{"formula": "Ge2BiSbTeSe4", "sg": "Cm", "xc": "PET-MAD-S 1.6 (machine-learned potential)", "remark": "doubtful: the cell and its end members may not have kept one structure", "mixing energy relative to Ge2BiSbTe5 and Ge2BiSbSe5 in the Cm structure [meV per atom]": 7.307}